- hexagonal Hg2SSe [P63mc]: SevenNet-l3i5 (machine-learned potential) lowest Γ-point phonon frequency excluding acoustic modes (imaginary reported as negative) 19.02 cm-1
- CuPt-ordered Ga2PAs, +0.5% uniaxial strain along [11-20]: PBE lowest Γ-point phonon frequency excluding acoustic modes (imaginary reported as negative) 69.08 cm-1
- tetragonal In2GaP3 [I-4m2], -2% biaxial strain in the (110) plane: PET-MAD-S 1.6 (machine-learned potential) lowest Γ-point phonon frequency excluding acoustic modes (imaginary reported as negative) 65.55 cm-1
- PbFCl-type YOCl: r2SCAN lowest Γ-point phonon frequency excluding acoustic modes (imaginary reported as negative) 99.24 cm-1, mean electronic dielectric constant ε_∞ 3.979, static refractive index n(0) averaged over directions 1.995, extraordinary minus ordinary refractive index -0.069
- rhombohedral MgHfO3 [R-3]: MACE-MPA-0 (machine-learned potential) lowest Γ-point phonon frequency excluding acoustic modes (imaginary reported as negative) 121.8 cm-1
- antifluorite Mg2Pb, -0.75% biaxial strain in the (001) plane: EAM (force field) lowest Γ-point phonon frequency excluding acoustic modes (imaginary reported as negative) 153.4 cm-1
- monoclinic GeSiS2Se2 [C2], +0.5% uniaxial strain along [001]: LDA lowest Γ-point phonon frequency excluding acoustic modes (imaginary reported as negative) 58.06 cm-1, mean electronic dielectric constant ε_∞ 7.143, static refractive index n(0) averaged over directions 2.673
- rhombohedral CdPbSSe [R3m]: SevenNet-0 (machine-learned potential) lowest Γ-point phonon frequency excluding acoustic modes (imaginary reported as negative) 50.31 cm-1
- monoclinic Mg3Al2N4 [C2/c], -2.25% biaxial strain in the (010) plane, other dimensions held: PBEsol lowest Γ-point phonon frequency excluding acoustic modes (imaginary reported as negative) 179.7 cm-1, mean electronic dielectric constant ε_∞ 4.816, static refractive index n(0) averaged over directions 2.195
- YGa5N6 [P2/m]: PET-OMAD-S (machine-learned potential) lowest Γ-point phonon frequency excluding acoustic modes (imaginary reported as negative) -53.53 cm-1
- rhombohedral InBNAs [R3m]: PET-OMat-S (machine-learned potential) lowest Γ-point phonon frequency excluding acoustic modes (imaginary reported as negative) 96.77 cm-1
- trigonal HfSnS2Se2 [P3m1], at 4 GPa: MACE-MPA-0+D3(BJ) (machine-learned potential) lowest Γ-point phonon frequency excluding acoustic modes (imaginary reported as negative) 33.39 cm-1
- IrRh [P4/mmm], -2.25% biaxial strain in the (001) plane: PBE lowest Γ-point phonon frequency excluding acoustic modes (imaginary reported as negative) 162.9 cm-1
- rhombohedral CsAsF6 [R-3]: LDA lowest Γ-point phonon frequency excluding acoustic modes (imaginary reported as negative) 86.31 cm-1, mean electronic dielectric constant ε_∞ 2.243, static refractive index n(0) averaged over directions 1.498, extraordinary minus ordinary refractive index 0.010
- orthorhombic WMo [Cmmm], -2.4% biaxial strain in the (001) plane: WC lowest Γ-point phonon frequency excluding acoustic modes (imaginary reported as negative) 145.3 cm-1
- tetragonal HfVO4 [P-4m2]: PBE lowest Γ-point phonon frequency excluding acoustic modes (imaginary reported as negative) -157.4 cm-1
- Cs2Zn3N2O [P6/mmm]: SevenNet-l3i5 (machine-learned potential) lowest Γ-point phonon frequency excluding acoustic modes (imaginary reported as negative) -130.9 cm-1
- tetragonal CdZnHg2Te4 [P-42m], +3% uniaxial strain along [001]: PBEsol lowest Γ-point phonon frequency excluding acoustic modes (imaginary reported as negative) 18.36 cm-1
- trigonal WMoO4 [P-3m1]: PBE+D3(BJ) lowest Γ-point phonon frequency excluding acoustic modes (imaginary reported as negative) 16.08 cm-1
- hcp Hf: PBEsol lowest Γ-point phonon frequency excluding acoustic modes (imaginary reported as negative) 77.98 cm-1
- rutile TiO2 [P42/mnm], +2.4% biaxial strain in the (100) plane, other dimensions held: PBEsol lowest Γ-point phonon frequency excluding acoustic modes (imaginary reported as negative) -163.0 cm-1, mean electronic dielectric constant ε_∞ 8.122, static refractive index n(0) averaged over directions 2.850; vs measured: unstrained TiO2 (rutile, P42/mnm): electronic permittivity = 7.37 (weighted mean over directions), refractive index = 2.58 (single crystal, at 633 nm)
- cubic K2SiF6, +3% uniaxial strain along [111]: PBEsol lowest Γ-point phonon frequency excluding acoustic modes (imaginary reported as negative) 20.49 cm-1, mean electronic dielectric constant ε_∞ 1.905, static refractive index n(0) averaged over directions 1.380, extraordinary minus ordinary refractive index -0.001; vs measured: unstrained K2SiF6 (hieratite, cubic, Fm-3m): refractive index = 1.347 (at 589 nm)
- rhombohedral C [R-3m], -1% biaxial strain in the (0001) plane: rev-vdW-DF2 lowest Γ-point phonon frequency excluding acoustic modes (imaginary reported as negative) 16.84 cm-1
- ZrO2 [Pca21], +1% biaxial strain in the (001) plane: PET-OMAD-S (machine-learned potential) lowest Γ-point phonon frequency excluding acoustic modes (imaginary reported as negative) 111.5 cm-1
- cubic Rb2HfCl6 [Fm-3m], on the lattice of Cs2HfCl6: PBEsol lowest Γ-point phonon frequency excluding acoustic modes (imaginary reported as negative) 23.91 cm-1
- tetragonal Sr2HfSnO6 [I4/m]: LDA lowest Γ-point phonon frequency excluding acoustic modes (imaginary reported as negative) -71.65 cm-1
- rhombohedral Li2TaVO6 [R-3], on the lattice of Li2TaAsO6: PBE lowest Γ-point phonon frequency excluding acoustic modes (imaginary reported as negative) -233.3 cm-1
- tetragonal La2NiAl8 [P4/mmm]: MACE-MPA-0 (machine-learned potential) lowest Γ-point phonon frequency excluding acoustic modes (imaginary reported as negative) 62.83 cm-1
- tetragonal In5P4As [I-4]: PBE lowest Γ-point phonon frequency excluding acoustic modes (imaginary reported as negative) 67.05 cm-1
- BaAlSiH [P3m1], -1.6% biaxial strain in the (0001) plane: PBE lowest Γ-point phonon frequency excluding acoustic modes (imaginary reported as negative) 139.7 cm-1
- orthorhombic TlGaPAs [Pmm2], +1% uniaxial strain along [001]: PBEsol lowest Γ-point phonon frequency excluding acoustic modes (imaginary reported as negative) 48.41 cm-1
- Ti2SiGe [P2/m]: PET-OMAD-S (machine-learned potential) lowest Γ-point phonon frequency excluding acoustic modes (imaginary reported as negative) 127.0 cm-1